cesium octahydrotriborate [Cmcm], neutral B-site vacancy (5-fold site), 72 atoms per supercell
functional: DFT (r2SCAN)
net magnetic moment of the simulation cell (spin only): 1 Bohr magnetons
max. atomic spin moment m_s: 0.249 Bohr magnetons